Calculated properties

Hf1 O4 Zr1 [Pc, no. 7], fluorine–yttrium complex (F(O)–Y(Hf)), polar orthorhombic phase, Hf and Zr in alternate (001) planes, charge 0, on the O site with 2 Hf at 2.04 to 2.13 Å and 1 Zr at 2.17 Å, atom: Hf with 6 O at 2.03 to 2.22 Å and 1 F at 2.22 Å, 2.2 Å from the defect
functional: PBEsol ΔSCF on r2SCAN geometries
remark: such values missed their lab check, which had only other elements; the frozen core may make Hf's shifts 10 to 20% too large
ΔBE(Hf 4f) vs. defect-free bulk: 0.19 eV

amorphous In-Ga-Zn oxide (In:Ga:Zn = 1:2:1), O atom (bonded to 2 Ga and 1 Zn; 3.76 Å from the defect) at interstitial H (charge -1; as a hydroxyl; nearest metals Ga at 2.4 Å, Zn at 2.6 Å, In at 3.0 Å, Ga at 3.1 Å and Ga at 3.5 Å)
functional: HSE06 on r2SCAN geometries
remark: such values missed their lab check; a learned potential made the glass; it may ionize in a larger cell; metals trap two of the electrons, and in HSE06 such forms are almost never as stable as charge +1
¹⁷O NMR quadrupolar coupling parameter C_Q: 5.63 MHz

Al1 Ni3 [Pm-3m, no. 221], randomly distributed substitutional Ni on Al sites, 12.0 per 100 lattice sites, i.e. 48% of the Al sublattice, ferromagnetic initialization, static lattice, directionally averaged, two-current model
functional: PBEsol + Kubo-Greenwood
remark: spin mixing could raise it; spin-orbit coupling, which is left out, would probably raise it; any ferromagnetism of this host is weak, and may not be real
ρ0: 27.6 micro-ohm cm
specific residual resistivity of the defects ρ0/c: 2.3 μΩ cm per % of sites

Y (10-11) surface [P63/mmc, no. 194], topmost Y site, optimized 1×1 slab, 16.7 Å thick, cut between layers with spacing d = 2.32 Å
functional: r²SCAN
remark: a lower, probably false magnetic state was set aside
outward displacement from the ideal bulk position: -0.15 Å
lateral displacement relative to the bulk-terminated position: 0.01 Å
nearest-neighbor Y-Y distance: 3.408 Å

Mo(N(CH3)2)4 adsorbed on Mo(110) precovered with 9.1 CO per nm², periodic surface cell of 1.75 square nanometres
functional: rev-vdW-DF2
longest Mo–N bond in the adsorbed species: 1.99 Å
longest C–N bond in the adsorbed species: 1.47 Å
C–H bond distance in the adsorbate: 1.15 Å

oxidation of the Si-H bond of Si(SiH3)2(OH)-H by peracetic acid in HF-containing aqueous solution, Si(SiH3)2(OH)-H modelling Si, extra explicit H2O: 3, etchant: 1 M and preassociated, oxidation: multistep
functional: r2SCAN-D4/SMD//B3LYP-D4
remark: this method missed its lab check; the change with temperature is unreliable
log10 k (Eyring, per bond, k in s⁻¹, 80 °C, 1 M preassociated etchant): 2.6

GeSe2 in non-crystalline form, one triplet O2 molecule, guest in the most stable position of one cell, its centre 3.39 Å from the nearest atom of the empty glass, nearest guest–host pair O–Se at 3.38 Å
functional: r2SCAN+rVV10
remark: not checked against measurements; a learned potential made the glass; the search can miss sites where the gas takes an electron or reacts
E_sol (vs. free gas, < 0 if bound): -0.25 eV
zero-point energy (ZPE) contribution to the energy of solution: 0.02 eV

clean Au(111), band of the rock of CH3 bonded to N (mixed with the antisymmetric N-C stretch of CH3 bonded to N; the 4th highest in wavenumber of 4 such; one mode per cell) at the reacting site after the step SiMe3(NMe2) → SiMe3* + NMe2*, slab model with a cell area of 1.2 nm²
functional: GGA-PBEsol
remark: not checked against measurements; the real surface's full reconstruction is left out; the product may have lower forms
infrared band strength per cell for out-of-plane polarisation: 0.0 km/mol

second intermediate in the F⁻-mediated aqueous cleavage of the Si-Si bond of the silicon model cluster Si(SiH3)F2-SiH3, 4 further explicit waters, etchant at 1 mol/L, associative path; at this point: with the bond broken and a new group on the center
functional: B3LYP-D4/C-PCM
r(Si–Si_leaving): 4.030 Å

hydroxylated m-HfO2(001) (7.6 bridging OH nm⁻²), reaction O-H* + (O)2Zr(C5H5)(NMe2)* → (O)3Zr(C5H5)* + HNMe2 (later ligand exchange; following O-H* + ZrCp(NMe2)3 → O-Zr(C5H5)(NMe2)2* + HNMe2 and then O-H* + O-Zr(C5H5)(NMe2)2* → (O)2Zr(C5H5)(NMe2)* + HNMe2; the grafted Zr is bonded to three O of the surface), computational cell spanning 1.06 nm^2
functional: transition-state theory on HSE06-D3(BJ)//r2SCAN+rVV10
remark: r2SCAN+rVV10 missed its lab check on barriers; a higher saddle may lie on the way; the products lie above the transition state
log₁₀(k/s⁻¹) for barrier crossing at 100 °C: 2.2
log₁₀(k/s⁻¹) for barrier crossing at 200 °C: 4.6
log₁₀(k/s⁻¹) for barrier crossing at 300 °C: 6.2
log₁₀(k/s⁻¹) for barrier crossing at 400 °C: 7.3

Re diffusion along the (11-22)[1-100] symmetric tilt grain boundary in hcp Ru
functional: GGA-PBEsol
remark: the same calculation in r2SCAN missed its lab check
ΔE_sub of Re relative to the most stable Re state there: 0.00 eV
energy difference between the substitutional Re–vacancy pair on Ru sites and the most stable state of Re there: 2.48 eV

corundum (Al2O3), carbon–magnesium complex (C(O)–Mg(Al)), charge 0, spin 1/2, about C1 symmetry, nucleus: Mg with 5 O at 1.94 to 2.17 Å, part of the defect, 2.44 Å from the atom with the most spin
functional: DD-PBE0 on HSE06 geometries
remark: the isotropic part lacks core polarization
²⁵Mg Fermi contact term a_iso: -1.92 MHz
b(²⁵Mg) = (A∥ − a)/2: -0.97 MHz

threefold As with two Ga and one As neighbour, carrying a dangling bond, near the interface of Al2O3 on As-terminated GaAs(001), 1.6 Å into the GaAs from interface 2, the lower As-terminated (001) face of GaAs against Al2O3, total charge 0, reaction: As• + NH3 → As-NH2 + H
functional: LC-ωPBE
remark: one path at one site in one model; the released atom ends up bonded, not free; an end point may not be fully relaxed; more than one step, with one saddle converged; not checked against measurements
reverse barrier: 1.33 eV

CH3C(CH2)NC(CH2)NC(CH3)CH3* on Al/Cu-terminated η2-CuAl(001), Miller indices in the b < c < a setting
functional: rev-vdW-DF2
remark: this method missed its lab check
E_f [CH4(g)/NH3(g)/H2(g) reference]: 6.54 eV

step with initial state cyclo[C(CH2CH3)(O)CHCCCH]* and final state CH3CH2C(O)CHCCCH* on Ir (100)
functional: rev-vdW-DF2
remark: not checked against measurements
reaction energy with each species adsorbed separately: -0.41 eV

O-vacancy defect in an a-Ga-Sn-O film composition of Ga:Sn = 1:1 (atomic), averaged over 5 sites whose O site has 1 Ga and 2 Sn neighbours
functional: HSE
remark: a learned potential made the glass; probably too shallow; leaves out levels buried in the valence band; some of its traps are shallow in r2SCAN, and may ionise in a larger cell
filled KS defect level referenced to the conduction-band minimum, charge 0: -1.85 eV

Al1 N1, palladium atom occupying an aluminum lattice site (Pd(Al)), M_tot = 3 μ_B at q = 0, M_tot = 2 μ_B at q = -1
functional: HSE
remark: such energies were too low in their lab check
vertical emission energy for radiative electron capture at charge state 0: 2.51 eV
vertical optical ionization energy, electron to the conduction band, initial charge state -1: 3.66 eV
vertical luminescence energy for valence-band hole capture, initial defect charge -1: 1.94 eV
Franck-Condon photoionization energy for hole release from charge 0: 3.08 eV

amorphous In-Ga-Zn oxide (In:Ga:Zn = 2:1:3), O atom (bonded to 1 In, 1 Ga and 3 Zn at 1.90 to 2.50 Å), defect-free, quenched sample 4
functional: r2SCAN with semicore states
remark: such values missed their lab check; a learned potential made the glass
¹⁷O NMR quadrupolar coupling parameter C_Q: 3.41 MHz

3C-SiC (F-43m) with Mg on 1.56% of the Si sites (7.6×10²⁰ cm⁻³), periodic array of neutral dopants, at the undoped r2SCAN lattice, no spin-orbit coupling
functional: LAK on r2SCAN geometries
remark: not checked against measurements; one dopant per cell can't show mixed charge states
free-carrier-to-dopant ratio n_free/N_dop (carriers in host bands): 0.00

As1 Ga1, silicon–vacancy complex (Si(Ga)–Va(As)), most stable geometry for each charge state
functional: HSE
remark: the pair may not be bound
E(0/2+) - E_VBM: 0.57 eV
pressure coefficient of the (+2/0) transition level relative to the valence band maximum: -69 meV/GPa
d(EC − ET)/dp, +2/0 level: 186 meV/GPa

bare tetragonal SrTiO3(001), TiO2-ended, ordered monolayer of the phosphonic acid C8H19O3P (R-PO(OH)2 → RPO3H* + H*, R = octyl, H* on a surface anion), 4.95 molecules per nm², 3 per cell
functional: rev-vdW-DF2
remark: this kind of calculation missed its lab check; a proton has passed between the heads, so the equation gives their average form
monolayer height, measured from the uncoated surface's highest atom to the molecules' highest atom with H omitted: 12.3 Å

wurtzite GaN [P63mc], Fe on Ga's site next to Li on Ga's site, charge +1, spin 3, about Cs symmetry, nucleus: Ga with 4 N at 1.93 to 1.96 Å, 3.2 Å from the atom with the most spin, mean of 2 alike, the higher in isotropic coupling's size of 2 such
functional: r2SCAN on HSE06 geometries
remark: may be spin-contaminated; the isotropic part lacks core polarization; in a test radical the isotropic part was over 25% off the all-electron value
A_iso(⁶⁹Ga): 13.4 MHz
axial hyperfine coupling constant b of ⁶⁹Ga (with A∥ = a + 2b): 1.70 MHz

ligand-exchange pathway from Ti(CH3)3I + Al(CH3)3 to Ti(CH3)4 + Al(CH3)2I in the gas phase
functional: CCSD(T)//ωB97X-D3(BJ)
remark: not checked against measurements
ΔrH(298 K): 35.1 kJ/mol

transition state in the aqueous oxidation of the Ge-H bond of Ge(SiH3)3-H (a cluster model of SiGe) by H2O2 with F⁻, 3 further explicit waters, etchant at 1 mol/L, its parts already together, one-step oxidation; at this point: Ge-O forms, H-O forms, Ge-H breaks, O-O breaks and H transfer
functional: ωB97M-V/SMD//B3LYP-D4
remark: probably too high, as this functional overestimates saddles with a long O-O bond
bond order (Wiberg) of the Ge–H linkage to the departing fragment: 0.61
partial charge on the central Ge from IAO population analysis: -0.08 e
IAO-derived partial atomic charge on the H being displaced: 0.07 e
forming-bond Ge–O Wiberg index: 0.13

single interstitial Co atom in a-Nb2O5, mean over the most stable site of each cell
functional: PBEsol on r2SCAN geometries
remark: not checked against measurements; a learned potential made the glass; charge or spin leaves the guest in some cells; an electronic state is unsure
E(0/+) - E_VBM: 2.19 eV

N-on-O substitutional defect near the amorphous HfO2/amorphous InGa3Zn2O8 heterointerface, layer: amorphous InGa3Zn2O8, distance from interface 1: 0.6 Å, bonded atoms: 1 Ga + 1 Hf + 1 Zn
functional: HSE
remark: one site in one model; shallow levels aren't counted; includes a wider rearrangement of the stack; a more oxidized form may be more stable
stable charge state at the VBM of amorphous InGa3Zn2O8: 5 e
stable defect charge for the Fermi level at the bottom of the conduction band of amorphous InGa3Zn2O8: -1 e

the gas-phase protolysis SiHCl2OCH3 + CH3OH → SiCl2(OCH3)2 + H2
functional: CCSD(T)//ωB97X-D3(BJ)
ΔrH(298 K): -106.9 kJ/mol

C on Si's site near the interface of nitrided SiO2 on the polar faces of 4H-SiC, 0.9 Å into the amorphous SiO2 from interface 2, the C face, (000-1), of 4H-SiC against nitrided SiO2, at a site bonded to 1 C + 3 O
functional: HSE
remark: one site in one model; shallow levels aren't counted; includes a wider rearrangement of the stack
stable charge state q for all Fermi levels in the 4H-SiC gap: 0.00 e

α-cristobalite SiO2(101) with 4.9 single Si-OH groups per nm², reaction O-WCl4* + H2 → O-WHCl3* + HCl (co-reactant's ligand exchange; following O-H* + WCl5 → O-WCl4* + HCl; the grafted W is bonded to one O and one OH of the surface), 1.63 nm² simulation cell
functional: RPBE//r2SCAN+rVV10
remark: not checked against measurements
adsorption energy prior to reaction, negative for binding: 0.02 eV
energy of reaction between isolated reactants and isolated products: 0.36 eV
reaction energy for the lowest-energy site found, between separated reactants and separated products: 0.70 eV
energy change from separated reactants to products still adsorbed on the surface: 0.68 eV
energy of desorption of the gaseous product: -0.32 eV

Nb substituting for one Rh atom at a depth of 5.2 Å in Rh(110)
functional: rev-vdW-DF2
vertical position of Nb above the clean surface's outermost atoms: -5.24 Å
shift of Nb from its lattice site: 0.01 Å
shortest Nb–Rh distance: 2.67 Å
atoms-in-molecules (AIM) charge of niobium: 1.40 e
largest host-lattice atomic displacement u_max: 0.07 Å

a-In–Ga–Zn–O with cation ratio In:Ga:Zn = 4:2:3, O atom (neighbours Zn at 1.89 Å (which has 4 O), In at 2.20 Å (3 O), In at 2.21 Å (6 O), In at 2.25 Å (6 O); 3.64 Å from the defect) at an O vacancy holding one H (charge 0; as H on metal; the missing O was bonded to 2 In and 1 Zn; nearest metals Zn at 1.9 Å, In at 1.9 Å, In at 2.9 Å, In at 2.9 Å and Ga at 3.2 Å)
functional: LAK on r2SCAN geometries
remark: not checked against measurements; a learned potential made the glass; this form is never the stable one in HSE06
Fermi contact coupling A_iso of ¹⁷O: -53.5 MHz
smallest-magnitude principal value of the ¹⁷O hyperfine tensor: -39.1 MHz
intermediate-magnitude ¹⁷O A-tensor principal component: -39.3 MHz
largest-magnitude ¹⁷O A-tensor principal component: -82.1 MHz

monoclinic ZrO2(-111) hydroxylated to 4.5 bridged OH groups/nm², Hf atom (bonded to 4 O, and to 2 O of the surface) of intact adsorbed Hf(OMe)4, surface concentration Γ = 0.75 nm⁻²
functional: r2SCAN on r2SCAN+rVV10 geometries
remark: a bond of the surface opens
ground-state Bader charge of Hf: 2.62 e
atoms-in-molecules (AIM) charge on Hf with the core vacancy present and its charge counted: 2.76 e
adsorbate Bader electron gain in the core-hole state (overstates charge transfer): 0.32